Simulation summary

crystal, symmetry, system, functional, remark, result
non-crystalline In-Ga oxide of metal composition In:Ga = 3:1, -, "In atom (bonded to 5 O; to 6 O without the defect; 2.65 Å from the defect) at interstitial H (charge -1; as a hydroxyl; nearest metals In at 2.7 Å, In at 2.7 Å, In at 2.7 Å, Ga at 2.8 Å and In at 3.2 Å)", r2SCAN, "not checked against measurements; a learned potential made the glass; metals trap two of the electrons, and in HSE06 such forms are almost never as stable as charge +1; includes a lasting rearrangement of the glass; without the cell's charged background, about 0.2 eV higher per unit of positive charge; with the core hole its sign may differ", initial-state contribution to the In 1s binding energy shift from the average over In atoms in the defect-free film 0.29 eV; initial-state indium 1s core-electron binding energy minus that of the same atom without the defect 0.26 eV
an O vacancy with added S near the interface of amorphous Al2O3 on amorphous InGa3Zn2O8, -, 0.3 Å into the amorphous InGa3Zn2O8 from interface 1, HISS, one site in one model; a metastable level in HSE06; the glass itself may hold the carrier; includes a wider rearrangement of the stack; the same calculation in HSE06 missed its lab check, thermodynamic charge-state transition energy (+2/+1) measured from the valence band top of amorphous InGa3Zn2O8 3.14 eV
L12 Cu3Au, Pm-3m, -, r2SCAN, not checked against measurements, PDOS_Cu-s(E_F)/ΣPDOS(E_F) 26 %; Cu p contribution to the projected density of states at the Fermi level 18 %; Cu d contribution to the projected density of states at the Fermi level 30 %; PDOS_Au-s(E_F)/ΣPDOS(E_F) 12 %; Au p contribution to the projected density of states at the Fermi level 5 %; Au d contribution to the projected density of states at the Fermi level 9 %
bare Rh(111), -, "surface Rh atom (bonded to H and 9 Rh; level with the adsorbate-free surface's top heavy atom; one of 3 alike) beside the adsorbed product of the step OH* → O* + H* (earlier: OH is adsorbed alone), coverage 1.01 per nm²", PBEsol ΔSCF on r2SCAN+rVV10 geometries, the product may have lower forms, BE(Rh 3d5/2) relative to the Fermi edge with single-line experimental calibration 306.81 eV; Rh 3d5/2 core-level shift with respect to the substrate line -0.41 eV
bulk GaAs (F-43m) in which 3.12% of the gallium sites are occupied by cadmium (impurity density 6.9×10²⁰ cm⁻³), -, "neutral dopants on a regular lattice, r2SCAN cell of the dopant-free crystal, SOC off", TASK on r2SCAN geometries, the same calculation in HSE06 missed its lab check, calculated dopant-induced band-gap change ΔE_g between host-derived band edges -0.071 eV
"SiMe3Cl adsorbed on Ge(100)-(2×1), with one OH and one H on each dimer, and every OH on the same side of the row", -, "coverage 0.78 per nm², reacted: split into SiC3H9 (on O) and Cl (unbound), 1 Si-Cl bond opened", rev-vdW-DF2//r2SCAN+rVV10, not checked against measurements; other products may be lower, reactive adsorption energy relative to the gas-phase molecule (negative = exothermic) -0.86 eV
zinc-blende SiGe, F-43m, "Ir on Si's site, an ordered alloy, in its lowest form at each charge", HSE06, the same atoms are lower as another defect; the spin is unsure; not checked against measurements, "P_min (q = -1, E_F at VBM), lowest principal value of the elastic dipole tensor P_ij (P > 0 for expansion) -6.4 eV; median eigenvalue of P_ij for q = -1 and E_F = E_v (positive = lattice expansion) -5.3 eV; largest principal value of the elastic dipole tensor in charge state -1 with the Fermi level at the VBM (positive for lattice expansion) 9.8 eV"
amorphous HfO2 with 6.7 OH/nm², -, "H2O adsorbed on a full inhibitor layer of pyrrole (bound by pyrrole + OH* → C4H4N* + H2O; 3.3 per nm²), simulation cell cross-section 1.19 nm²", transition-state theory on r2SCAN+rVV10, this method missed its lab check on layers' densities and losses; one patch of a glass that a learned potential made, "Arrhenius activation energy for molecular desorption (250 °C) 1.00 eV; log10 of the attempt frequency for molecular desorption in s⁻¹ at 250 °C 16.4; 150 °C rate constant for desorption as the intact molecule, as log10(k/s⁻¹) 4.5; 250 °C rate constant for desorption as the intact molecule, as log10(k/s⁻¹) 6.8; 350 °C rate constant for desorption as the intact molecule, as log10(k/s⁻¹) 8.3; 450 °C rate constant for desorption as the intact molecule, as log10(k/s⁻¹) 9.4"
SiBr2(CH3)2 adsorbed on Mo(110), -, -, RPBE//rev-vdW-DF2, the same calculation in rev-vdW-DF2 missed its lab check, "adsorption energy E_ads (negative = bound) 0.15 eV; E_f (vs. CH4(g), SiH4(g), HBr(g), H2(g)) -0.80 eV"
solution-phase equilibrium C2H4NO2⁻ + [Fe(C2H5NO2)(OH)(H2O)4]²⁺ ⇌ [Fe(C2H4NO2)2(H2O)2]⁺ + 3 H2O (solvent: water), -, "ligand, in any protonation state: glycinate", ωB97M-V/SMD//B3LYP-D4 with no outer waters, this method missed its lab check; the method's mean absolute error on like measurements is 8.1 log units, log K for binding at 25 °C 16.4; standard reaction free energy ΔG° at 25 °C -93.4 kJ mol⁻¹
clean TiN(100) surface, -, "tetrakis(dimethylamido)hafnium adsorbed on a full inhibitor layer of pyridine (bound by pyridine → C5H4N* + ½ H2; 4.5 per nm²), less one molecule per cell,, A = 1.78 nm², P = 10 Pa", transition-state theory on rev-vdW-DF2//r2SCAN+rVV10, not checked against measurements; its electronic state is in doubt; with estimated vibrations, "base-10 logarithm of the equilibrium fractional coverage of the intact adsorbate at 250 °C, without reactions -10.4"
non-crystalline Ga-Zn oxide of metal composition Ga:Zn = 1:2, -, "O atom (bonded to 1 Ga and 2 Zn; 3.57 Å from the defect) at interstitial H (charge -1; as a hydroxyl; nearest metals Ga at 2.3 Å, Zn at 2.4 Å, Ga at 2.7 Å, Ga at 2.8 Å and Zn at 2.9 Å)", r2SCAN, "not checked against measurements; a learned potential made the glass; metals trap two of the electrons, and in HSE06 such forms are almost never as stable as charge +1; without the cell's charged background, about 0.2 eV higher per unit of positive charge; with the core hole its sign may differ", initial-state contribution to the O 1s binding energy shift from the average over O atoms in the defect-free film -0.22 eV; initial-state oxygen 1s core-electron binding energy minus that of the same atom without the defect 0.07 eV
"Sn–Os pair (neutral atoms, isolated)", -, "lowest-energy state found, with respect to the isolated atoms", scalar-relativistic Hartree-Fock, "not checked against measurements; lacks spin-orbit coupling, which matters here", two-body interaction energy at 1.8 Å separation 10.65 eV; two-body interaction energy at 2 Å separation 3.599 eV; two-body interaction energy at 2.2 Å separation 0.598 eV
hafnon (HfSiO4), -, "point defect Va_Si, charge 0, spin 1, about C1 symmetry, nucleus: O with 1 O at 1.21 Å and 2 Hf at 2.39 to 2.64 Å, 1.21 Å from the atom with the most spin", DD-PBE0 on HSE06 geometries, "a lower, rearranged state exists; the state is in doubt", "¹⁷O A_iso -33.5 MHz; oxygen-17 anisotropic hyperfine constant b, defined by A∥ = a + 2b 35.7 MHz; ¹⁷O NQCC -10.6 MHz; N↑ − N↓ in the atom's Voronoi cell 0.768 electrons"
non-crystalline In-Ga oxide of metal composition In:Ga = 1:1, -, "O atom (bonded to 1 In and 2 Ga; 1.90 Å from the defect) at an O vacancy holding two H (charge +2; as one H on metal and a hydroxyl; the missing O was bonded to 2 In and 1 Ga; nearest metals Ga at 1.9 Å, In at 2.3 Å, In at 2.3 Å, Ga at 3.6 Å and In at 3.7 Å)", LAK on r2SCAN geometries, such values missed their lab check; a learned potential made the glass, ¹⁷O C_Q 4.47 MHz
amorphous InGaZnO4 of low density (5.53 g/cm³), -, "O atom (neighbours Ga at 1.89 Å (which has 5 O), In at 2.08 Å (6 O), In at 2.20 Å (6 O)), defect-free, quenched sample 1, 1 eV broadening, energy scale calibrated to ZnO's measured peak", r2SCAN with a full core hole, such values missed their lab check; a learned potential made the glass, O K-edge onset energy (σ = 0.25 Mb) 531.17 eV; centroid energy of the O K-edge absorption spectrum between 528 and 548 eV 538.40 eV; O K-edge NEXAFS peak position (1st of 3) 532.9 eV; O K-edge XAS peak position (peak 2 of 3) 540.4 eV; O K-edge photoabsorption peak location (no. 3 of 3) 543.9 eV
[SnCl(H2O)3]+ + Cl- = [SnCl2(H2O)2] + H2O (aqueous), -, -, r2SCAN-D4/SMD//B3LYP-D4 with 12 explicit outer waters, the same calculation in ωB97M-V/SMD missed its lab check; the method's mean absolute error on like measurements is 1.9 log units, log K for binding at 25 °C -2.5
gaseous Si(SiMe3)Cl3, -, name: trichloro(trimethylsilyl)silane, r2SCAN-D4//ωB97X-D3(BJ), -, adiabatic IP 8.58 eV
PbZrO3, Pbam, "Mg on Pb's site, on the 4g site with 4 O neighbours at a mean 2.50 Å", r2SCAN, this charge state isn't settled, QTAIM charge of the Mg atom with the defect in the 0 charge state 1.76 e; QTAIM charge of the Mg atom with the defect in the -2 charge state 1.75 e
"Si(100)-(2×1) with two Cl atoms per dimer, one at each end", -, "surface Si atom (bonded to 3 Si, and to C of the adsorbate; 1.8 Å below the adsorbate-free surface's top heavy atom) beside reacted 3-hexyne (turned into C6H10Cl (with Cl from the slab, on Si)), surface coverage 0.85 nm⁻²", r2SCAN on r2SCAN+rVV10 geometries, other products may be lower, "Bader charge on Si in the ground state 0.87 e; final-state partial charge on Si from Bader analysis, including the charge of the core hole -0.55 e"
Mg atom occupying an Ta site in amorphous Cu50Ta50, -, "sample mean, one value per site", r2SCAN, a learned potential made the glass, net atomic charge of Mg from Bader analysis 1.56 e; volume assigned to magnesium by Bader partitioning of the charge density 5.3 Å3; μ(Mg) 0.0 Bohr magnetons; NN distance around Mg 2.54 angstrom
rock salt ZnO with Ca on 8.33% of the cation sites, -, "stress-free, one quasi-random Zn44Ca4O48 cell", HSE06 on r2SCAN+rVV10 geometries, the same calculation in r2SCAN+rVV10 missed its lab check, relative energy (wurtzite phase = 0) 222.4 meV per formula unit
elementary step Si2H6(ad) → SiH3SiH2(ad) + H(ad) on acac-modified Ir(111) (ligand density 3.1 nm⁻²), -, "1.61 nm² cell, acac: acetylacetonate", RPBE//rev-vdW-DF2, "not checked against measurements; it may split as it lands; the layer rearranges into a lower form than its reference; the layer rearranges into a higher form than its reference, and a lower one may exist; the layer has a lower arrangement that the search missed; the search may have missed a lower arrangement of the layer", "energy change of the surface reaction, each species adsorbed on its own 0.01 eV"
perovskite-phase BaSnO3, -, "(001) film at +3% biaxial strain, space group Fmmm", DD-PBE0 on r2SCAN+rVV10 geometries, not checked against measurements; its symmetry isn't settled, calculated bandgap 2.2 eV
organosilicate glass (SiCOH) with one methyl group to three Si (modelled as Si30C10O55H30), -, "reaction Si-O + NH3 → Si-NH2 + H-O of one molecule with one Si-O bond, at one 1.6 Å bond picked as typical, with the attacked Si bonded to 4 O, and the leaving O to 2 Si at an angle of 153° to the bond, at the transition state", r2SCAN+rVV10, the glass is a bond-switching model, Bader charge on the attacked Si atom 3.23 e; atoms-in-molecules (AIM) net charge of the leaving oxygen -1.57 e; Bader charge of the nitrogen from the molecule -1.49 e; partial charge (Bader) on the transferred H 0.53 e
"GaN(10-10), with one NH2 on each top Ga and one H on each top N", -, "reaction N-GaMe2* + NH3 → N-GaMe(NH2)* + CH4 (co-reactant's ligand exchange; following N-H* + GaMe3 → N-GaMe2* + CH4; the grafted Ga is bonded to one N and one NH2 of the surface), 0.99 nm² cell", HSE06-D3(BJ)//r2SCAN+rVV10, not checked against measurements, "adsorption energy of the reactant before it reacts (negative values mean binding) -0.48 eV; overall reaction energy, from separated reactants to separated products -0.04 eV; reaction energy at the most stable site found, from separated reactants to separated products -0.74 eV; E_rxn with the gaseous product still adsorbed, relative to the separated reactants -0.29 eV; energy needed to release the adsorbed product into the gas phase 0.25 eV"
S substituting for Al at the coincidence interface of RuAl(110) with N-terminated TiN(111), -, "most stable site, one solute atom per 1.64 nm², matched at 13:21 surface cells, rotated by 11.3°, TiN strained by 1.7% and -1.2%", r2SCAN, "an idealized interface, with no sites tried inside the TiN", minimum S-Ru distance from the solute 2.22 angstrom; minimum S-Al distance from the solute 2.66 angstrom; minimum S-N distance from the solute 2.70 angstrom; net Bader charge of the S solute -0.53 e; Hirshfeld magnetic moment of the S solute 0.00 Bohr magnetons; Voronoi volume of the S solute 12.1 Å3
extra H2O (molecular or dissociated to form two hydroxyls) in amorphous Ga2O3, -, "at a site beside a void where it rests at charge 0 as two hydroxyls, with O bonded to Ga at 1.90 Å, Ga at 1.92 Å, and O bonded to Ga at 1.87 Å, Ga at 2.25 Å", HSE06, "a learned potential made the glass; not checked against measurements, and a related check on crystals missed; one site in one model", reaction energy for dissociation of the molecule into two hydroxyls -0.27 eV
"AP-stacked MoS2/WS2 vdW heterobilayer (bottom → top, AbA CbC)", -, "sites bottom → top, anions uppercase, strained to one lattice, vertical D-field applied and quoted as D/ε_0, + = up, ions fixed", rev-vdW-DF2, not checked against measurements, energy relative to AbA BaB stacking at -2 V/nm 17.84 meV per unit cell; energy relative to AbA BaB stacking at -1 V/nm 17.84 meV per unit cell; energy relative to AbA BaB stacking at -0.4 V/nm 17.85 meV per unit cell; energy relative to AbA BaB stacking at 0 V/nm 17.85 meV per unit cell; energy relative to AbA BaB stacking at 0.4 V/nm 17.85 meV per unit cell; energy relative to AbA BaB stacking at 1 V/nm 17.85 meV per unit cell
polar orthorhombic (Pca21) ZrO2 with Mg on 9.38% of the cation sites and compensating vacancies on 4.69% of the O sites, -, "zero pressure, one Zr29Mg3O61 SQS", PBEsol, not checked against measurements; a more distorted form of the stress-free polar phase is lower, unit-cell edge length a 5.200 angstrom; b-axis length 5.070 angstrom; c lattice parameter 5.075 angstrom
bare W(110), -, "trimethylaluminium adsorbed on a full inhibitor layer of butanethiol (bound by BuSH → C4H9* + S* + ½ H2; 2.7 per nm²), less one molecule per cell,, 1.48 nm² cell", transition-state theory on r2SCAN+rVV10, not checked against measurements; with estimated vibrations, "Arrhenius activation energy for molecular desorption (250 °C) 1.91 eV; log10 of the attempt frequency for molecular desorption in s⁻¹ at 250 °C 19.3; 150 °C rate constant for desorption as the intact molecule, as log10(k/s⁻¹) -3.5; 250 °C rate constant for desorption as the intact molecule, as log10(k/s⁻¹) 0.9; 350 °C rate constant for desorption as the intact molecule, as log10(k/s⁻¹) 3.8"
amorphous HfO2 with one added Al atom, -, "charge q = +3, E_F − E_VBM = E_g/2, mean of the per-cell minimum-energy sites", DD-PBE0 on r2SCAN geometries, not checked against measurements; a learned potential made the glass; the glass settled further in some cells, insertion energy relative to an isolated Al atom -7.12 eV